rocksalt CCr, (110) biaxial strain, ε = +1.6%; SOGGA; magnetic moment 0.4 Bohr magnetons per atom
cubic Cu₇Ni (Fm-3m, no. 225), with the lattice vectors of PdCu₇; r2SCAN+rVV10; magnetic moment 0.0 Bohr magnetons per atom